Calculated properties

r2SCAN+rVV10 run on orthorhombic Ag₂Ti₂O₁₀AsP (space group Pna2₁, #33), temperature: 300 finished: four-phonon scattering fraction for heat-carrying modes at 300 K from the Boltzmann transport equation with r2SCAN = 14.7 %, phonon mean free path at which the normalized cumulative κL reaches 0.5 (BTE with r2SCAN, T = 300 K) = 1.0 nm
r2SCAN meta-GGA run on W2Be2C3 (space group P63/mmc), temperature: 300 finished: four-phonon scattering fraction for heat-carrying modes at 300 K from the Boltzmann transport equation with r2SCAN = 1.3 %, phonon mean free path at which the normalized cumulative κL reaches 0.5 (BTE with r2SCAN, T = 300 K) = 268.9 nm
r2SCAN meta-GGA run on orthorhombic TaIrRbO₆ (space group Imm2, #44), temperature: 300 finished: four-phonon scattering fraction for heat-carrying modes at 300 K from the Boltzmann transport equation with r2SCAN = 13.0 %, phonon mean free path at which the normalized cumulative κL reaches 0.5 (BTE with r2SCAN, T = 300 K) = 3.5 nm
r2SCAN meta-GGA run on RbMoF4 (space group P21/c), temperature: 300 finished: four-phonon scattering fraction for heat-carrying modes at 300 K from the Boltzmann transport equation with r2SCAN = 25.3 %, phonon mean free path at which the normalized cumulative κL reaches 0.5 (BTE with r2SCAN, T = 300 K) = 3.4 nm
r2SCAN+rVV10 run on cubic InTaRu₂ (space group Fm3̄m, #225), temperature: 300, grain: 20 finished: four-phonon scattering fraction for heat-carrying modes at 300 K from the Boltzmann transport equation with r2SCAN = 6.0 %, phonon mean free path at which the normalized cumulative κL reaches 0.5 (BTE with r2SCAN, T = 300 K) = 47.0 nm
r2SCAN meta-GGA run on tetragonal Mn₈Cd₄Se₃S₉ (space group P4̄m2, #115), temperature: 300 finished: four-phonon scattering fraction for heat-carrying modes at 300 K from the Boltzmann transport equation with r2SCAN = 23.0 %, phonon mean free path at which the normalized cumulative κL reaches 0.5 (BTE with r2SCAN, T = 300 K) = 40.1 nm
r2SCAN meta-GGA run on orthorhombic MnGe₃O₈ (space group Immm, #71), temperature: 300 finished: four-phonon scattering fraction for heat-carrying modes at 300 K from the Boltzmann transport equation with r2SCAN = 3.0 %, phonon mean free path at which the normalized cumulative κL reaches 0.5 (BTE with r2SCAN, T = 300 K) = 77.0 nm, κL(isotopically pure)/κL(natural) − 1 (r2SCAN, 300 K) = 4.2 %
r2SCAN meta-GGA run on monoclinic MoTlBr₄ (space group P2₁/c, #14), temperature: 300 finished: four-phonon scattering fraction for heat-carrying modes at 300 K from the Boltzmann transport equation with r2SCAN = 24.6 %, phonon mean free path at which the normalized cumulative κL reaches 0.5 (BTE with r2SCAN, T = 300 K) = 1.8 nm
r2SCAN meta-GGA run on TlHfO(AsO4) (space group Pna21), temperature: 300 finished: four-phonon scattering fraction for heat-carrying modes at 300 K from the Boltzmann transport equation with r2SCAN = 16.7 %, phonon mean free path at which the normalized cumulative κL reaches 0.5 (BTE with r2SCAN, T = 300 K) = 1.1 nm
r2SCAN meta-GGA run on MgNiO2 (space group R-3m), temperature: 300 finished: four-phonon scattering fraction for heat-carrying modes at 300 K from the Boltzmann transport equation with r2SCAN = 6.0 %, phonon mean free path at which the normalized cumulative κL reaches 0.5 (BTE with r2SCAN, T = 300 K) = 34.8 nm, ratio of lattice thermal conductivity to coefficient of linear thermal expansion at 300 K (r2SCAN) = 2.36 MW/m
r2SCAN meta-GGA run on monoclinic BiSb₇O₁₉ (space group Pc, #7), temperature: 300 finished: four-phonon scattering fraction for heat-carrying modes at 300 K from the Boltzmann transport equation with r2SCAN = 5.7 %, phonon mean free path at which the normalized cumulative κL reaches 0.5 (BTE with r2SCAN, T = 300 K) = 20.5 nm
r2SCAN+rVV10 run on rhombohedral HfMnSi₂Se₆ (space group R3, #146), temperature: 300 finished: four-phonon scattering fraction for heat-carrying modes at 300 K from the Boltzmann transport equation with r2SCAN = 5.0 %, phonon mean free path at which the normalized cumulative κL reaches 0.5 (BTE with r2SCAN, T = 300 K) = 57.3 nm
r2SCAN meta-GGA run on gadolinium aluminate perovskite, temperature: 300 finished: four-phonon scattering fraction for heat-carrying modes at 300 K from the Boltzmann transport equation with r2SCAN = 4.0 %, phonon mean free path at which the normalized cumulative κL reaches 0.5 (BTE with r2SCAN, T = 300 K) = 90.8 nm
r2SCAN meta-GGA run on CrBO3 (space group R-3c), temperature: 300 finished: four-phonon scattering fraction for heat-carrying modes at 300 K from the Boltzmann transport equation with r2SCAN = 2.0 %, phonon mean free path at which the normalized cumulative κL reaches 0.5 (BTE with r2SCAN, T = 300 K) = 74.6 nm
r2SCAN meta-GGA run on cubic Mg₄B₆O₁₃ (space group I4̄3m, #217), temperature: 300 finished: four-phonon scattering fraction for heat-carrying modes at 300 K from the Boltzmann transport equation with r2SCAN = 3.1 %, phonon mean free path at which the normalized cumulative κL reaches 0.5 (BTE with r2SCAN, T = 300 K) = 80.6 nm
r2SCAN meta-GGA run on orthorhombic Ge₂₄Se₅ (space group Imm2, #44), temperature: 300 finished: four-phonon scattering fraction for heat-carrying modes at 300 K from the Boltzmann transport equation with r2SCAN = 17.4 %, phonon mean free path at which the normalized cumulative κL reaches 0.5 (BTE with r2SCAN, T = 300 K) = 20.9 nm